amorphous SiO2 with 4.1 Si-CH3 per nm², O atom (in a molecule with no bond to the surface; bonded to C and Si; one of 3 alike) of intact adsorbed Si(nPr)(OMe)3, coverage 0.69 per nm² | HSE06 ΔSCF on r2SCAN+rVV10 geometries (remark: not checked against measurements; one small patch, and a learned potential made the glass) | core-level O 1s binding-energy shift (relative to O bonded to C and Si in gaseous Si(nPr)(OMe)3) -0.61 eV
amorphous InGaZnO4 (cooled at 3 K/ps), O atom (neighbours Ga at 1.84 Å (which has 5 O), Zn at 2.01 Å (4 O), In at 2.13 Å (6 O), In at 2.30 Å (5 O); 3.32 Å from the defect) at an O vacancy holding one H (charge -1; as H on metal; the missing O was bonded to 2 In and 1 Ga; nearest metals Ga at 1.7 Å, In at 1.8 Å, In at 2.2 Å, Ga at 3.3 Å and Zn at 3.5 Å) | LAK ΔSCF on r2SCAN geometries (remark: not checked against measurements; a learned potential made the glass; it may ionize in a larger cell; metals trap two of the electrons, and in HSE06 such forms are almost never as stable as charge +1; without the cell's charged background, about 0.2 eV higher per unit of positive charge) | O 1s binding energy relative to the average for oxygen in the defect-free film -0.19 eV
bare Mo(110), O atom (bonded to C, and to 3 Mo of the surface) of intact adsorbed acetic acid, coverage 0.89 per nm² | r2SCAN ΔSCF on r2SCAN+rVV10 geometries (remark: not checked against measurements) | O 1s binding energy plus the adsorbate-free surface's work function minus the 1s binding energy of O bonded to C in gaseous AcOH -1.78 eV | initial-state part of BE(O 1s) + Φ(adsorbate-free surface) − BE(1s of C-bonded O in AcOH gas) 2.48 eV | electronic relaxation part of the work-function-corrected oxygen 1s XPS shift vs. O attached to C in AcOH vapour (Φ of the adsorbate-free surface added) -4.26 eV
bare NiAl(110), O atom (in OH; bonded to H, and to 2 Al and Ni of the surface; one of 2 alike) of reacted H2O2 (split into 2 × OH (on Al and Ni)), coverage 1.08 per nm² | PBEsol ΔSCF on r2SCAN+rVV10 geometries (remark: not checked against measurements; other products may be lower) | O 1s binding energy shift vs. O bound to H and O in gaseous H₂O₂, after adding the work function of the adsorbate-free surface -3.48 eV
amorphous In-Ga-Zn oxide (In:Ga:Zn = 2:1:1), O atom (of a hydroxyl; neighbours Zn at 2.05 Å (which has 5 O), Zn at 2.11 Å (5 O), In at 2.23 Å (5 O); H at 0.976 Å; 0.98 Å from the defect) at interstitial H (charge -1; as a hydroxyl; nearest metals Zn at 2.5 Å, Zn at 2.6 Å, Ga at 2.7 Å, In at 2.8 Å and Ga at 3.0 Å) | HSE06 ΔSCF on r2SCAN geometries (remark: a learned potential made the glass; the structure isn't a minimum in HSE06; metals trap two of the electrons, and in HSE06 such forms are almost never as stable as charge +1; includes a lasting rearrangement of the glass; without the cell's charged background, about 0.2 eV higher per unit of positive charge) | O 1s binding energy relative to the average for oxygen in the defect-free film 0.97 eV
m-HfO₂(001)/a-SiO₂ heterostructure, O atom (bonded to 4 Hf at 2.12 to 2.63 Å; 2.6 Å from the defect's centre; 2.6 Å into the monoclinic HfO2 from the interface) at an O vacancy (charge -1; spin moment 1 μB; 1.5 Å into the monoclinic HfO2 from the interface) in a stack | PBEsol ΔSCF on HSE06 geometries (remark: atoms' shifts narrowly missed their lab check; one small model of the interface; the mean of any spin-split line) | shift in the oxygen 1s binding energy from its average in the interior of the monoclinic HfO₂ in the structure without the defect -0.06 eV
clean NiSi(010) (Pnma setting, b the shortest axis), O atom (in C5CrO5; bonded to C, and to Si of the surface) of reacted Cr(CO)6 (split into C5CrO5 (on Ni and Si) and CO (on Ni)), θ = 0.89 nm⁻² | r2SCAN ΔSCF on r2SCAN+rVV10 geometries (remark: not checked against measurements; the thin slab distorts; the surface is metastable, as it has a lower form; other products may be lower) | O 1s binding energy plus the adsorbate-free surface's work function minus the 1s binding energy of O bonded to C in gaseous Cr(CO)₆ -1.93 eV | initial-state part of BE(O 1s) + Φ(adsorbate-free surface) − BE(1s of C-bonded O in Cr(CO)₆ gas) 0.50 eV | electronic relaxation part of the work-function-corrected oxygen 1s XPS shift vs. O attached to C in Cr(CO)₆ vapour (Φ of the adsorbate-free surface added) -2.43 eV
β-Ga₂O₃, atom: O with 3 Ga at 1.84 to 1.94 Å, the lower in binding energy of 2 such | r2SCAN ΔSCF (remark: such values missed their lab check) | O 1s BE shift referenced to the mean over O sites in the pristine host -0.22 eV
amorphous indium gallium zinc oxide with an atomic ratio of In:Ga:Zn = 1:3:6, O atom (of a hydroxyl; neighbours Zn at 1.96 Å (which has 4 O), Zn at 1.96 Å (5 O); H at 0.974 Å; 0.97 Å from the defect) at interstitial H (charge -1; as a hydroxyl; nearest metals Zn at 2.4 Å, Zn at 2.4 Å, Zn at 2.6 Å, Zn at 2.7 Å and In at 2.7 Å) | HSE06 ΔSCF on r2SCAN geometries (remark: a learned potential made the glass; it may ionize in a larger cell; metals trap two of the electrons, and in HSE06 such forms are almost never as stable as charge +1; without the cell's charged background, about 0.2 eV higher per unit of positive charge) | O 1s binding energy relative to the average for oxygen in the defect-free film 0.73 eV
amorphous In-Ga-Zn oxide (In:Ga:Zn = 1:3:2), O atom (neighbours Ga at 1.85 Å (which has 4 O), Ga at 1.86 Å (4 O), Zn at 2.22 Å (4 O), Zn at 2.24 Å (4 O); 2.52 Å from the defect) at an O vacancy holding one H (charge +1; as H on metal; the missing O was bonded to 1 Ga and 3 Zn; nearest metals Ga at 1.7 Å, Zn at 2.1 Å, Zn at 2.1 Å, Zn at 2.3 Å and Ga at 3.0 Å) | LAK ΔSCF on r2SCAN geometries (remark: not checked against measurements; a learned potential made the glass; without the cell's charged background, about 0.2 eV higher per unit of positive charge) | O 1s binding energy relative to the average for oxygen in the defect-free film 0.60 eV
monoclinic ZrO₂, C interstitial, charge +4, atom: O with 1 C at 1.29 Å and 3 Zr at 2.28 to 2.39 Å, 1.3 Å from the defect | r2SCAN ΔSCF (remark: such values missed their lab check) | O 1s binding energy shift with respect to the corresponding site in the pristine bulk 4.33 eV | O 1s BE shift referenced to the mean over O sites in the pristine host 4.10 eV | initial-state term of ΔEB(O 1s) (defective minus perfect crystal, same site) 3.56 eV | final-state term of the O 1s CLS (referenced to the equivalent site in the defect-free bulk) 0.77 eV
amorphous indium gallium zinc oxide with an atomic ratio of In:Ga:Zn = 4:2:3, O atom (neighbours Zn at 1.93 Å (which has 4 O), Zn at 2.02 Å (4 O), In at 2.06 Å (5 O)), defect-free quenched configuration #1 | r2SCAN ΔSCF (remark: not checked against measurements; a learned potential made the glass) | O 1s binding energy relative to the average for oxygen in the defect-free film -0.63 eV
amorphous In-Ga mixed oxide with a molar In-to-Ga ratio of 1:5, O atom (of a hydroxyl; neighbours Ga at 1.90 Å (which has 4 O), Ga at 1.93 Å (5 O); H at 0.997 Å; 1.0 Å from the defect) at an O vacancy holding two H (charge +2; as one H on metal and a hydroxyl; the missing O was bonded to 1 In and 3 Ga; nearest metals Ga at 1.9 Å, Ga at 2.2 Å, Ga at 2.3 Å, In at 2.5 Å and Ga at 3.6 Å) | HSE06 ΔSCF on r2SCAN geometries (remark: a learned potential made the glass; without the cell's charged background, about 0.2 eV higher per unit of positive charge) | O 1s binding energy relative to the average for oxygen in the defect-free film 1.95 eV
o-phase Hf₀.₅Zr₀.₅O₂(100) on an amorphous SiO₂ layer, O atom (bonded to 2 Zr at 2.10 to 2.20 Å and 2 Hf at 2.28 to 2.42 Å; 2.1 Å from the defect's centre; 2.5 Å into the orthorhombic Hf0.5Zr0.5O2 from the interface) at an O vacancy (charge +2; 3.0 Å into the orthorhombic Hf0.5Zr0.5O2 from the interface) in a stack | HSE06 ΔSCF (remark: atoms' shifts narrowly missed their lab check; one small model of the interface; the alloy is an ordered stand-in) | core-level O 1s binding-energy shift (relative to the mean line inside the orthorhombic Hf0.5Zr0.5O2 without the defect) 0.65 eV
amorphous indium gallium zinc oxide with an atomic ratio of In:Ga:Zn = 2:2:1, O atom (of a hydroxyl; neighbours Ga at 1.86 Å (which has 4 O), Ga at 1.92 Å (6 O); H at 0.996 Å; 1.0 Å from the defect) at interstitial H (charge +1; as a hydroxyl; nearest metals Ga at 2.3 Å, Ga at 2.4 Å, Ga at 2.6 Å, Zn at 2.7 Å and In at 2.7 Å) | r2SCAN ΔSCF (remark: a learned potential made the glass; without the cell's charged background, about 0.2 eV higher per unit of positive charge) | O 1s binding energy relative to the average for oxygen in the defect-free film 1.72 eV
HfO2/SiO2 on Si(001) (model 2), O atom (bonded to 2 Si at 1.63 Å with an angle of 151°; 0.2 Å into the Si from the Si/SiO2 interface at the channel's lower face) in a stack | HSE06 ΔSCF (remark: atoms' shifts narrowly missed their lab check; one small model of the interface; includes this model's interface dipole) | ΔEB(O 1s) relative to the average inside the amorphous SiO₂ on the upper channel face -1.44 eV